Simulation summary

| Compound | Symmetry | Case | Functional | Remark | Result |
|---|---|---|---|---|---|
| Sr2PtZn | Amm2 | (010) surface, 4.4 Å film | r2SCAN-L | doubtful: it includes the strain energy of another functional's geometry | surface energy per unit area 0.55 J m-2 |
| (100)-oriented LaYSbO₂ surface | I4mm | film 7.8 angstroms in thickness | HSE06 | doubtful: it includes the strain energy of another functional's geometry | surface energy per unit area 0.84 J m-2 |
| Ta3W | P4/mmm | neutral Ta vacancy (next to 4 Ta and 4 W), 32-atom cell, W-rich | MS1 | doubtful: it includes the strain energy of another functional's geometry | ΔEf 4.04 eV |
| ZnIrF₆ | R-3 | Sb substituting for Ir, 1 in every 4 substituted | PBEsol | - | energy of substitution -3.99 eV |
| Si₂GeSn | Imm2 | neutral Si vacancy (next to 1 Ge, 1 Si and 2 Sn), periodic cell with 32 atoms | HSE06 | - | electronic DOS in a window of about ±0.4 eV centered on the Fermi energy 0.120 states/eV per atom |
| ZrMoSe₄ | - | P substituting for Se (next to 2 Mo and 1 Zr) in a sheet, 1 in every 24 substituted | HSE06 | doubtful: a missing or small moment may come from starting with too little spin, or none | calculated largest eigenvalue gap in the neighborhood of the Fermi level 0.534 eV; calculated gap between the highest occupied and lowest unoccupied levels 0.000 eV |
| TaSnS₂Se₂ | P-3m1 | N substituting for S, 1 in every 8 substituted | rev-vdW-DF2 | - | electronic DOS in a window of about ±0.4 eV centered on the Fermi energy 0.337 states/eV per atom |
| Fe₂Co₅Pd₅ | C2/m | - | PBEsol | - | mean separation ⟨d⟩ between palladium and its 12 closest neighbors 2.619 Å |
| LaCr2P2 | I4/mmm | - | HSE03 | - | electronic DOS in a window of about ±0.4 eV centered on the Fermi energy 0.493 states/eV per atom; degree of spin polarisation around EF -29.40 %; largest local spin magnetic moment μ_spin 2.785 Bohr magnetons |
| Pd₃NiSi₄ | Pm | Ge substituting for Si (site 2 of 4), 1 in every 16 substituted | optB86b-vdW | - | electronic DOS in a window of about ±0.4 eV centered on the Fermi energy 0.298 states/eV per atom |
| CoPt₃Cu₄ | P-1 | - | WC | - | magnetization M 0.24 μB per atom |
| (100)-oriented Sc₂Mn₂Ga₂C surface | C2/m | film 13.0 angstroms in thickness | PBEsol+DMFT | - | highest long-lived on-site d-electron moment in the paramagnetic (PM) phase 3.782 Bohr magnetons; maximum equal-time d-shell moment 3.890 Bohr magnetons |
| W₂CrSe₄Te₂ | P3m1 | neutral Se vacancy (site 3 of 4), 36-atom cell, μi = μi(pure element) | r2SCAN+rVV10 | doubtful | ΔEf 2.66 eV |
| MgGa₂SiN₄ | I-42m | - | PBEsol+D3(BJ) | - | calculated E_gap 2.88 eV |
| Fe2CoNi | Pmmm | - | PBEsol | - | ν_VRH 0.322; polycrystalline longitudinal elastic wave velocity vl 5.721 km s⁻¹; vt (polycrystal) 2.932 km s⁻¹; Debye temperature ΘD from the average sound velocity 442.9 K |
| NaLi₃H₁₂Si₈O₂₄ | P1 | - | r2SCAN | - | heat of formation -2.19 eV/atom |
| Sr₂Cu₄AlGe₃ | P-4m2 | neutral Cu vacancy (site 2 of 3), 30-atom cell, μi = μi(pure element) | PET-OMAD-S (machine-learned potential) | - | ΔEf 0.94 eV |
| PtIn2 | Fm-3m | - | PBEsol | - | calculated E_gap 0.00 eV |
| AuBi | - | (10-10) film, thickness ≈ 12 Å, Pb substituted for the outermost Bi | r2SCAN | - | electronic DOS in a window of about ±0.2 eV centered on the Fermi energy 0.286 states/eV per atom |
| YSc₃In₂N₆ | P3m1 | S substituting for N (site 1 of 6), 1 in every 24 substituted | r2SCAN | - | lattice parameter along the a axis 3.295 Å; c-axis lattice parameter 16.06 Å; average distance from the dopant site to its 6 nearest neighbors 2.480 Å; ΔV_atom/V_atom 2.112 % |
| Y₂Pt₄Ga₃Si | C222 | In substituting for Ga (4-fold site), 1 in every 9 substituted | PBEsol | doubtful: it relaxed to a cell whose proportions differ from the given one's by over 8% | energy of substitution 1.09 eV |
| Sr₂ZnO₃ | C2/c | - | r2SCAN+D3(BJ)-ATM | - | calculated minimum vertical band gap 3.175 eV |
| (11-20)-oriented K₂Na₂HgAs₂ surface | R-3m | film 8.0 angstroms in thickness | r2SCAN+D3(BJ)-ATM | - | ionisation energy 3.15 eV |
| BaWO₄ | C2/c | P substituting for O, 1 in every 16 substituted | HSE06 | - | lattice parameter along the a axis 5.731 Å; c-axis lattice parameter 13.12 Å; mean separation between the doped site and its nearest neighbour (NN) 2.270 Å; ΔV_atom/V_atom 5.713 % |
| FeCo₅Al₆ | Cmmm | - | r2SCAN+rVV10 | - | calculated E_gap 0.00 eV |
| (100)-oriented Al₃PAs₂ surface | I-4m2 | film 6.0 angstroms in thickness | HSE12 | - | ionisation energy 6.04 eV |
| Pd₈Au | I4/mmm | neutral Au-on-Pd antisite (next to 2 Au and 10 Pd), 27-atom supercell, Au-rich conditions | r2SCAN+SOC | doubtful: it includes the strain energy of another functional's geometry | ΔEf -0.25 eV |
| (101)-oriented W₆Mo surface | I4/mmm | film 9.4 angstroms in thickness | r2SCAN+SOC | - | electronic DOS in a window of about ±0.2 eV centered on the Fermi energy 0.724 states/eV per atom |
| HfZrMo | - | (100) film, about 8 Å thick | LDA | - | electronic DOS in a window of about ±0.2 eV centered on the Fermi energy 1.310 states/eV per atom |
| Co₆NiCu₃ | P3m1 | Pd substituting for Cu (site 1 of 3), doped with 11.1% palladium | PBEsol | - | electronic DOS in a window of about ±0.4 eV centered on the Fermi energy 0.954 states/eV per atom; degree of spin polarisation around EF -56.65 %; total magnetization of the cell 30.48 Bohr magnetons; largest local spin magnetic moment μ_spin 1.671 Bohr magnetons |
| Ca2GeS4 | Fddd | (001) surface, 11.3 Å film | r2SCAN | - | calculated minimum vertical band gap 2.556 eV |
| (100)-oriented inverse perovskite Ba₃GeO surface | Pnma | film 11.3 angstroms in thickness | PBEsol | - | ionisation energy 1.83 eV |